- 4H-CSi, rhodium at an interstitial site, 4H polytype, charge +3, atom: Rh with 6 C at 2.16 to 2.20 Å and 6 Si at 2.18 to 2.67 Å, part of the defect: PBEsol ΔSCF on r²SCAN geometries (remark: such values missed their lab check, which had only other elements; less sure, as charge may have moved towards the hole) Rh 3d core-level shift with respect to the rhodium interstitial in the -1 charge state 3.86 eV